Computed values

gaseous MnBr(CO)2, name: bromodicarbonylmanganese
functional: r2SCAN-D4//ωB97X-D3(BJ)
remark: not checked against measurements; a ground state's spin is unsure
adiabatic electron affinity: 2.10 eV
vertical detachment energy of the anion: 2.49 eV